First-principles data

MgGeN2 (I-42d) was studied in r²SCAN, where its electron effective mass for density of states calculations equals 0.25 m_e, its electron effective mass in the lightest direction equals 0.24 m_e, its heaviest principal electron mass equals 0.27 m_e, its energy of the next band above the CBM at the same k-point, relative to the CBM equals 0.74 eV, its DOS effective mass md* for holes equals 1.31 m_e and its effective hole mass mh* along the direction of smallest mass equals 0.86 m_e.
ZnIn2Te4 (I-4) was studied in r²SCAN+rVV10, where its electron effective mass for density of states calculations equals 0.15 m_e, its electron effective mass in the lightest direction equals 0.14 m_e, its heaviest principal electron mass equals 0.20 m_e, its energy of the next band above the CBM at the same k-point, relative to the CBM equals 0.40 eV, its DOS effective mass md* for holes equals 1.28 m_e and its effective hole mass mh* along the direction of smallest mass equals 0.47 m_e.
Within r²SCAN+rVV10, Cd2ZnTeO6 (R3) is found to have an electron effective mass for density of states calculations of 0.23 m_e, an electron effective mass in the lightest direction of 0.23 m_e, a heaviest principal electron mass of 0.24 m_e, an energy of the next band above the CBM at the same k-point, relative to the CBM of 4.22 eV, a DOS effective mass md* for holes of 6.94 m_e and an effective hole mass mh* along the direction of smallest mass of 3.82 m_e.
Within r²SCAN+rVV10, InGa2Se2S (P1) is found to have an electron effective mass for density of states calculations of 0.16 m_e, an electron effective mass in the lightest direction of 0.16 m_e, a heaviest principal electron mass of 0.17 m_e, an energy of the next band above the CBM at the same k-point, relative to the CBM of 0.60 eV, a DOS effective mass md* for holes of 0.83 m_e and an effective hole mass mh* along the direction of smallest mass of 0.16 m_e.
Within r²SCAN, La2ZnSnO6 (R-3) is found to have an electron effective mass for density of states calculations of 0.56 m_e, an electron effective mass in the lightest direction of 0.43 m_e, a heaviest principal electron mass of 0.65 m_e, an energy of the next band above the CBM at the same k-point, relative to the CBM of 0.73 eV, a DOS effective mass md* for holes of 7.31 m_e and an effective hole mass mh* along the direction of smallest mass of 1.09 m_e.
Within r²SCAN+rVV10, Sr3Mn4Hg2P6 (C2/m) is found to have an electron effective mass for density of states calculations of 1.23 m_e, an electron effective mass in the lightest direction of 0.39 m_e, a heaviest principal electron mass of 1.43 m_e, an energy of the next band above the CBM at the same k-point, relative to the CBM of 0.66 eV, a DOS effective mass md* for holes of 2.47 m_e and an effective hole mass mh* along the direction of smallest mass of 0.48 m_e.
Within r²SCAN, Sr2ScIn3O8 (Pmn2_1) is found to have an electron effective mass for density of states calculations of 0.35 m_e, an electron effective mass in the lightest direction of 0.33 m_e, a heaviest principal electron mass of 0.39 m_e, an energy of the next band above the CBM at the same k-point, relative to the CBM of 1.31 eV, a DOS effective mass md* for holes of 9.39 m_e and an effective hole mass mh* along the direction of smallest mass of 3.55 m_e.
Within r²SCAN+D4, ScSiTe3 (R-3) is found to have an electron effective mass for density of states calculations of 3.28 m_e, a minimum energy separation to the next conduction band for states near the CBM of 0.60 eV, an electron effective mass in the lightest direction of 0.53 m_e, an energy of the next band above the CBM at the same k-point, relative to the CBM of 0.69 eV, a DOS effective mass md* for holes of 1.50 m_e and a minimum splitting between the top two valence bands near the VBM of 0.00 eV.
Within r²SCAN, Ga3AsS3 (Pc) is found to have an electron effective mass for density of states calculations of 0.18 m_e, an electron effective mass in the lightest direction of 0.15 m_e, a heaviest principal electron mass of 0.27 m_e, an energy of the next band above the CBM at the same k-point, relative to the CBM of 0.24 eV, a DOS effective mass md* for holes of 2.06 m_e and an effective hole mass mh* along the direction of smallest mass of 0.57 m_e.
Within r²SCAN+rVV10, TlBa2BiS4 (Cm) is found to have an electron effective mass for density of states calculations of 0.41 m_e, an electron effective mass in the lightest direction of 0.22 m_e, a heaviest principal electron mass of 1.51 m_e, an energy of the next band above the CBM at the same k-point, relative to the CBM of 0.57 eV, a DOS effective mass md* for holes of 0.33 m_e and an effective hole mass mh* along the direction of smallest mass of 0.30 m_e.
Pb2GaNbO6 (Cmc21) was studied in r²SCAN, where its electron effective mass for density of states calculations equals 4.40 m_e, its electron effective mass in the lightest direction equals 0.64 m_e, its energy of the next band above the CBM at the same k-point, relative to the CBM equals 0.55 eV, its DOS effective mass md* for holes equals 0.76 m_e, its effective hole mass mh* along the direction of smallest mass equals 0.35 m_e and its largest principal effective mass of holes equals 1.22 m_e.
NiSc2RuTe2 (I-42d) was studied in r²SCAN+rVV10, where its electron effective mass for density of states calculations equals 1.41 m_e, its electron effective mass in the lightest direction equals 0.75 m_e, its heaviest principal electron mass equals 1.57 m_e, its energy of the next band above the CBM at the same k-point, relative to the CBM equals 0.12 eV, its DOS effective mass md* for holes equals 0.47 m_e and its effective hole mass mh* along the direction of smallest mass equals 0.41 m_e.
Pb3SnSe3I2 (P3m1) was studied in r²SCAN+rVV10, where its electron effective mass for density of states calculations equals 0.33 m_e, its electron effective mass in the lightest direction equals 0.30 m_e, its heaviest principal electron mass equals 0.62 m_e, its energy of the next band above the CBM at the same k-point, relative to the CBM equals 0.90 eV, its DOS effective mass md* for holes equals 0.25 m_e and its effective hole mass mh* along the direction of smallest mass equals 0.19 m_e.
Within r²SCAN+rVV10, Tl2WO4 (P-3m1) is found to have an electron effective mass for density of states calculations of 3.90 m_e, an electron effective mass in the lightest direction of 0.99 m_e, a heaviest principal electron mass of 1.63 m_e, an energy of the next band above the CBM at the same k-point, relative to the CBM of 0.47 eV, a DOS effective mass md* for holes of 6.17 m_e and an effective hole mass mh* along the direction of smallest mass of 1.39 m_e.
Within r²SCAN, Ba4Sb2O (Cmcm) is found to have an electron effective mass for density of states calculations of 0.30 m_e, an electron effective mass in the lightest direction of 0.20 m_e, a heaviest principal electron mass of 0.85 m_e, an energy of the next band above the CBM at the same k-point, relative to the CBM of 0.53 eV, a DOS effective mass md* for holes of 1.05 m_e and an effective hole mass mh* along the direction of smallest mass of 0.27 m_e.
Within r²SCAN, Ba2HfPoO6 (R-3) is found to have an electron effective mass for density of states calculations of 1.82 m_e, an electron effective mass in the lightest direction of 0.53 m_e, a heaviest principal electron mass of 0.64 m_e, an energy of the next band above the CBM at the same k-point, relative to the CBM of 0.25 eV, a DOS effective mass md* for holes of 0.70 m_e and an effective hole mass mh* along the direction of smallest mass of 0.46 m_e.